Simulation summary

Y6GeBi2Te3 (space group C2/m) | r²SCAN+rVV10 | states at the Fermi level per eV per atom of its element (Y 4d): 0.55 | states at the Fermi level per eV per atom of its element (Ge 4s): 0.002 | states at the Fermi level per eV per atom of its element (Ge 4p): 0.067 | states at the Fermi level per eV per atom of its element (Bi 6s): 0.003 | states at the Fermi level per eV per atom of its element (Bi 6p): 0.092 | states at the Fermi level per eV per atom of its element (Te 5s): 0.003
lanthanum diselenide (space group P4/nmm) | r²SCAN+rVV10 | field gradient Vzz (La): -1.65 ×10²¹ V/m² | field gradient's asymmetry (La): 0.00 | quadrupole coupling size (La): 8.23 MHz | highest NQR line (La): 1.76 MHz